DFT results

Crystal	System	Method	Remark	Result
a-In–Ga–Zn–O with cation ratio In:Ga:Zn = 1:4:1	O atom (bonded to 2 Ga and 2 Zn at 1.86 to 2.29 Å), quenched, defect-free, sample ID 6	LAK on r²SCAN geometries	such values missed their lab check; a learned potential made the glass; the sign means little, as η is near 1	nuclear quadrupole coupling constant C_Q of ¹⁷O -3.12 MHz
non-crystalline Ga-Zn oxide of metal composition Ga:Zn = 1:1	O atom (bonded to 1 Ga and 2 Zn; 3.81 Å from the defect) at interstitial H (charge -1; as a hydroxyl; nearest metals Zn at 2.4 Å, Ga at 2.4 Å, Zn at 2.4 Å, Zn at 2.6 Å and Ga at 3.2 Å)	LAK on r²SCAN geometries	such values missed their lab check; a learned potential made the glass; metals trap two of the electrons; includes a lasting rearrangement of the glass; the sign means little, as η is near 1	nuclear quadrupole coupling constant C_Q of ¹⁷O 4.92 MHz
amorphous In-Ga oxide (In:Ga = 1:5)	O atom (bonded to 1 In and 2 Ga; 2.91 Å from the defect) at interstitial H (charge -1; as a hydroxyl; nearest metals In at 2.5 Å, Ga at 2.6 Å, Ga at 2.6 Å, In at 3.0 Å and Ga at 3.2 Å)	HSE06 on r²SCAN geometries	such values missed their lab check; a learned potential made the glass; metals trap two of the electrons, and in HSE06 such forms are almost never as stable as charge +1	nuclear quadrupole coupling constant C_Q of ¹⁷O 6.14 MHz
a-In–Ga–Zn–O with cation ratio In:Ga:Zn = 2:3:1	O atom (bonded to 2 In and 2 Ga; 3.64 Å from the defect) at interstitial H (charge +1; as a hydroxyl; nearest metals In at 2.5 Å, In at 2.6 Å, In at 2.8 Å, In at 2.9 Å and Ga at 3.1 Å)	r2SCAN	such values missed their lab check; a learned potential made the glass	nuclear quadrupole coupling constant C_Q of ¹⁷O 2.11 MHz; η_Q 0.28
non-crystalline In-Zn oxide of metal composition In:Zn = 1:2	O atom (bonded to 3 In and 1 Zn at 2.05 to 2.28 Å), quenched, defect-free, sample ID 6	LAK on r²SCAN geometries	such values missed their lab check; a learned potential made the glass	nuclear quadrupole coupling constant C_Q of ¹⁷O -2.59 MHz
non-crystalline In-Ga oxide of metal composition In:Ga = 2:1	O atom (bonded to 3 In and 1 Ga at 1.97 to 2.22 Å), quenched, defect-free, sample ID 3	LAK on r²SCAN geometries	such values missed their lab check; a learned potential made the glass	nuclear quadrupole coupling constant C_Q of ¹⁷O 1.61 MHz
amorphous In-Ga-Zn oxide (In:Ga:Zn = 2:1:3)	O atom (bonded to 2 In and 2 Zn; 2.84 Å from the defect) at an O vacancy holding one H (charge -1; as H on metal; the missing O was bonded to 1 Ga and 3 Zn; nearest metals Ga at 1.8 Å, Zn at 1.9 Å, Zn at 2.5 Å, Zn at 2.9 Å and Zn at 3.3 Å)	r2SCAN	such values missed their lab check; a learned potential made the glass; it may ionize in a larger cell; metals trap two of the electrons, and in HSE06 such forms are almost never as stable as charge +1	nuclear quadrupole coupling constant C_Q of ¹⁷O -2.45 MHz; η_Q 0.83
non-crystalline Ga-Zn oxide of metal composition Ga:Zn = 1:5	O atom (bonded to 1 Ga and 2 Zn; 2.73 Å from the defect) at interstitial H (charge -1; as H on metal; nearest metals Zn at 1.6 Å, Zn at 1.7 Å, Zn at 2.5 Å, Zn at 3.0 Å and Ga at 3.0 Å)	LAK on r²SCAN geometries	such values missed their lab check; a learned potential made the glass; usually not the lowest form at this charge; includes a lasting rearrangement of the glass	nuclear quadrupole coupling constant C_Q of ¹⁷O 4.57 MHz
non-crystalline Ga-Zn oxide of metal composition Ga:Zn = 1:2	O atom (bonded to 4 Zn; 2.72 Å from the defect) at an O vacancy holding one H (charge +1; as H on metal; the missing O was bonded to 4 Zn; nearest metals Zn at 1.7 Å, Zn at 1.9 Å, Zn at 2.1 Å, Zn at 2.4 Å and Zn at 3.4 Å)	HSE06 on r²SCAN geometries	such values missed their lab check; a learned potential made the glass	nuclear quadrupole coupling constant C_Q of ¹⁷O 3.62 MHz
amorphous In-Zn oxide (In:Zn = 2:1)	O atom (bonded to 2 In and 2 Zn; 2.72 Å from the defect) at an O vacancy holding one H (charge -1; as H on metal; the missing O was bonded to 4 In; nearest metals In at 2.0 Å, In at 2.2 Å, In at 2.3 Å, In at 2.6 Å and Zn at 3.5 Å)	HSE06 on r²SCAN geometries	such values missed their lab check; a learned potential made the glass; it may ionize in a larger cell; metals trap two of the electrons, and in HSE06 such forms are almost never as stable as charge +1	nuclear quadrupole coupling constant C_Q of ¹⁷O 4.09 MHz
amorphous InGaZnO4 of low density (5.53 g/cm³)	O atom (bonded to 1 In and 2 Ga; 3.74 Å from the defect) at interstitial H (charge +1; as a hydroxyl; nearest metals Ga at 2.3 Å, Zn at 2.4 Å, Zn at 2.5 Å, Zn at 2.5 Å and Ga at 2.9 Å)	r2SCAN	such values missed their lab check; a learned potential made the glass	nuclear quadrupole coupling constant C_Q of ¹⁷O 5.23 MHz; η_Q 0.60
a-In–Ga–Zn–O with cation ratio In:Ga:Zn = 3:1:1	O atom (neighbours In at 2.03 Å (which has 5 O), In at 2.04 Å (5 O), In at 2.16 Å (6 O); 3.88 Å from the defect) at an O vacancy (charge 0; the missing O was bonded to 1 In and 2 Ga; nearest metals In at 1.4 Å, Ga at 1.8 Å, Ga at 2.3 Å, In at 3.5 Å and In at 3.5 Å)	HSE06 on r²SCAN geometries	such values missed their lab check; a learned potential made the glass; it may ionize in a larger cell	nuclear quadrupole coupling constant C_Q of ¹⁷O 6.11 MHz; η_Q 0.09
amorphous In-Ga oxide (In:Ga = 1:2)	O atom (bonded to 2 In and 1 Ga at 1.79 to 2.15 Å), defect-free, quenched sample 8	r²SCAN with semicore states	such values missed their lab check; a learned potential made the glass	nuclear quadrupole coupling constant C_Q of ¹⁷O 4.80 MHz